PbInBrF2 (P21/m); HSE06 hybrid DFT; calculated band gap: 3.2 eV
C$_4$H$_{10}$K$_2$O$_{12}$P$_4$Zn$_2$ (P-1); HSE06 hybrid DFT; calculated band gap: 6.7 eV